First-principles data

1. tetragonal K₂O in P4₂/mnm: MACE-MPA-0 (machine-learned potential) (remark: without LO-TO splitting) highest phonon wavenumber at q = 0 (without LO–TO splitting) 259 cm^-1
2. α-Ti in P6₃/mmc: LAK electronic density of states near the Fermi level (within about 0.2 eV) 0.816 states/eV per atom, average Fermi velocity 3.272 10⁵ m/s